Computed values

rhombohedral zinc diphosphide (ZnP$_2$) in No. 160, (11$\bar{2}$0)-plane biaxial strain: +1%, cell clamped out of plane / DFT (PBEsol) / electronic DOS in a window of about ±0.2 eV centered on the Fermi energy 0.315 states/eV per atom / mean carrier speed at the Fermi energy 9.726 10⁵ m/s / strain-induced change in total energy 1.721 meV/atom / average in-plane stress (σ$_{xx}$ + σ$_{yy}$)/2 (tensile > 0) 2.001 GPa